Computed values

compound & space group & system & observed & functional & theoretical band gap [eV] \\
\hline
Sr2ScAgO4 & P4/mmm & on the lattice of Ba2ScAgO4 & - & HSE06 & 3.3 \\
Ca3MoO6 & R-3 & - & - & HSE12s & 4.4 \\
CuInSiO4 & Imma & - & - & HSE12s & 1.9 \\
SiC & P-6m2 & -3% uniaxial strain along [0001], other dimensions held & unstrained SiC (4H, P63mc): band gap 3.2 eV (indirect) & HSE12 & 2.7 \\
ordered Sn0.25Si0.25Ge0.5 & Pmm2 & at 3 GPa & - & HSEsol & 0.3 \\
TiV3C2N2 & I4/mmm & - & - & r2SCAN & 0.0 \\
Y2IrSi & Amm2 & +1% uniaxial strain along [001] & - & HISS & 0.0 \\
Sr2PtI & P2_1/m & - & - & r2SCAN & 0.0 \\
Na3In2GaO6 & P-31m & - & - & HSE06 & 3.8 \\
BeCdHgZnS4 & Pm & - & - & GW (G0W0@r2SCAN) & 2.5 \\
ordered Sc0.4In0.4Al0.2N & R3m & - & - & vdW-DF & 1.8 \\
Cu6Ga2N & Fm-3m & - & - & HSE12s & 0.0 \\